HSE06@PBE run on Mo3S5Te, sheet (remark: doubtful) finished: electron affinity χ = 4.53 eV
r²SCAN run on BaBi₂Te₄, atomically thin sheet finished: electron affinity χ = 4.56 eV
PBE run on GeSb₂Te₄ (GST124), atomically thin sheet, biaxial in-plane strain ε = +2% (remark: doubtful) finished: electron affinity χ = 4.55 eV
r²SCAN run on PbFI, atomically thin sheet, biaxial in-plane strain ε = +0.75% finished: electron affinity χ = 4.20 eV
HSEsol run on MoSSe, atomically thin sheet (remark: doubtful) finished: electron affinity χ = 3.50 eV
r²SCAN run on ScGe2SbS5, sheet (remark: doubtful) finished: electron affinity χ = 5.60 eV
PBE run on WTeSe, atomically thin sheet, biaxial in-plane strain ε = +2.25% finished: electron affinity χ = 3.85 eV
HSE06 run on BiVBr₆, atomically thin sheet, ε = +3% along the shortest lattice translation, zero transverse strain finished: electron affinity χ = 5.15 eV
r²SCAN run on In₅GaTe₆, atomically thin sheet finished: electron affinity χ = 3.84 eV
HSE06@PBE run on ZrS2, sheet, +2% biaxial strain in its plane finished: electron affinity χ = 4.68 eV
LDA run on TiSeTe, atomically thin sheet finished: electron affinity χ = 5.64 eV
LDA run on ordered SnS₀.₅Se₀.₅, atomically thin sheet finished: electron affinity χ = 3.61 eV
PBE run on CdBiSe2Cl, sheet finished: electron affinity χ = 4.86 eV
PBE0@PBE run on ordered Bi₂Te₀.₅Se₂.₅, atomically thin sheet (remark: doubtful) finished: electron affinity χ = 4.58 eV
PBE run on Bi₃GaSe₃Te₃, atomically thin sheet, in the unit cell of Bi₃SbSe₃Te₃ finished: electron affinity χ = 4.89 eV
HSE06 run on SbCl₃ (antimony(III) chloride), atomically thin sheet finished: electron affinity χ = 4.03 eV
r²SCAN run on ordered Mg₀.₅Zn₀.₅Br₂, atomically thin sheet, in the unit cell of MgCdBr₄ finished: electron affinity χ = 3.64 eV
PBEsol run on PtTe2, sheet finished: electron affinity χ = 4.04 eV
HSEsol run on TiSnS₄, atomically thin sheet, biaxial in-plane strain ε = +2.4% finished: electron affinity χ = 6.32 eV
HSE03 run on MnSb₂F₁₂, atomically thin sheet, uniaxial ΔL/L_0 = -0.75% along the in-plane direction orthogonal to a shortest lattice vector finished: electron affinity χ = 5.46 eV
PBE run on SnSe (tin monoselenide), atomically thin sheet finished: electron affinity χ = 3.55 eV
r²SCAN run on ordered In₀.₅Ga₀.₅Se, atomically thin sheet, biaxial in-plane strain ε = +1.5% (remark: doubtful) finished: electron affinity χ = 4.56 eV
vdW-DF-cx run on HfZrTiSe₆, atomically thin sheet finished: electron affinity χ = 5.39 eV
r²SCAN run on WTe2, sheet, -0.8% uniaxial strain in its plane, at right angles to a shortest lattice vector finished: electron affinity χ = 3.41 eV
optB88-vdW run on SnSSe, sheet, +1.2% uniaxial strain along a shortest lattice vector (remark: doubtful) finished: electron affinity χ = 6.06 eV
PBE+D3(BJ) run on CaCdCl₄, atomically thin sheet, in the unit cell of CaZnCl₄ finished: electron affinity χ = 3.77 eV
PBEsol run on TlGaS₂ (thallium gallium disulfide), atomically thin sheet (remark: doubtful) finished: electron affinity χ = 5.34 eV
PW91 run on ZnLu₂S₄, atomically thin sheet (remark: doubtful: the smearing may have much effect on the result) finished: electron affinity χ = 6.24 eV
r²SCAN run on ZrBr2, sheet finished: electron affinity χ = 3.82 eV
r2SCAN+rVV10 run on ordered GeS₀.₅Se₀.₅, atomically thin sheet, biaxial in-plane strain ε = +1% finished: electron affinity χ = 3.29 eV
PBE run on ordered W₀.₅Mo₀.₅SSe, atomically thin sheet, biaxial in-plane strain ε = -0.8% finished: electron affinity χ = 3.73 eV
LAK run on WMoS4, sheet, -1% uniaxial strain along a shortest lattice vector finished: electron affinity χ = 4.00 eV